Calculated properties

HSE gives Fe7Sb10O18Cl8 (space group P-1) a sizes of the largest moments within atomic spheres (Fe) of 3.44 μB.
HSE predicts that PbCrSn2Cl8 (space group P-1) has a sizes of the largest moments within atomic spheres (Cr) of 3.47 μB.
HSE predicts that Cs2CrBr6 (space group Fm-3m) has a sizes of the largest moments within atomic spheres (Cr) of 2.89 μB.
HSE predicts that RbNiAsCl6 (space group P312) has a sizes of the largest moments within atomic spheres (Ni) of 1.70 μB.